First-principles data

Task: estimate the DFT-r2SCAN result for Ti2Ni9Ga (space group #123).
Answer: permittivity at 633 nm (ε1) -8.7 and permittivity at 633 nm (ε2) 38

Task: estimate the DFT-r2SCAN result for Sc4AgS2 (space group #63).
Answer: permittivity at 633 nm (ε1) -1.3 and permittivity at 633 nm (ε2) 11

Task: estimate the DFT-r2SCAN result for Ni7Si2Sb (space group #139).
Answer: permittivity at 633 nm (ε1) -6.3 and permittivity at 633 nm (ε2) 19

Q: What does DFT-r2SCAN give for BaAu2Sn (space group #166)?
A: The permittivity at 633 nm (ε1) is -4.2 and the permittivity at 633 nm (ε2) is 5.8.

Task: estimate the DFT-r2SCAN result for SrMg (space group #221).
Answer: permittivity at 633 nm (ε1) -3.9 and permittivity at 633 nm (ε2) 12

Task: estimate the DFT-r2SCAN result for Ti2Ta2C3 (space group #12).
Answer: permittivity at 633 nm (ε1) 2.9 and permittivity at 633 nm (ε2) 18

Task: estimate the DFT-r2SCAN result for Pd2CuSn (space group #51).
Answer: permittivity at 633 nm (ε1) -9.6 and permittivity at 633 nm (ε2) 21

Q: What does DFT-r2SCAN give for Pd7ZnSb2As2 (space group #139)?
A: The permittivity at 633 nm (ε1) is -13 and the permittivity at 633 nm (ε2) is 21.

Q: What does DFT-r2SCAN give for Sc2Pt9Sb (space group #123)?
A: The permittivity at 633 nm (ε1) is 18 and the permittivity at 633 nm (ε2) is 27.

Q: What does DFT-r2SCAN give for YIrZn11 (space group #12)?
A: The permittivity at 633 nm (ε1) is -9.5 and the permittivity at 633 nm (ε2) is 18.

Q: What does DFT-r2SCAN give for Ca2Ru5Ga9 (space group #139)?
A: The permittivity at 633 nm (ε1) is 8.7 and the permittivity at 633 nm (ε2) is 22.

Task: estimate the DFT-r2SCAN result for Ca5YMg6 (space group Immm).
Answer: permittivity at 633 nm (ε1) -5.9 and permittivity at 633 nm (ε2) 10